Simulation summary

a-InGaZnO (In:Ga:Zn = 1:1:4), O atom (bonded to 1 Ga and 3 Zn at 1.92 to 2.04 Å), quenched, defect-free, sample ID 3 by r²SCAN (remark: such values missed their lab check; a learned potential made the glass) -> quadrupole coupling C_Q of ¹⁷O -2.71 MHz, field-gradient asymmetry η 0.62
the reaction CH3C* + O* → CH2C* + OH* on Pt(111) by r²SCAN+rVV10//rev-vdW-DF2 (remark: the same calculation in rev-vdW-DF2 missed its lab check) -> activation barrier from the separately adsorbed reactants 1.61 eV
an antiparallel bilayer of WS2 on MoS2 sliding from AbA BaB to AbA CbC stacking, sites lettered from the bottom, anions in capitals, strained to a common lattice by rev-vdW-DF2 (remark: not checked against measurements; sensitive to the choice of valence shells) -> interlayer binding energy (in AbA BaB stacking) 22.59 meV/Å², sliding barrier (out of AbA BaB stacking) 23.25 meV per unit cell, sliding barrier per area (out of AbA BaB stacking) 2.677 meV/Å², sliding barrier (out of AbA CbC stacking) 5.40 meV per unit cell, peak interlayer shear stress (out of AbA BaB stacking) 599 MPa
isolated neutral He–Ag diatomic system, most stable electronic state found, E = 0 for the dissociated atoms by scalar-relativistic ωB97M-V (remark: not checked against measurements) -> interaction energy (0.7 Å apart) 71.11 eV, interaction energy (0.8 Å apart) 44.26 eV, interaction energy (0.9 Å apart) 28.00 eV, interaction energy (1 Å apart) 17.82 eV, interaction energy (1.1 Å apart) 11.40 eV, interaction energy (1.2 Å apart) 7.356 eV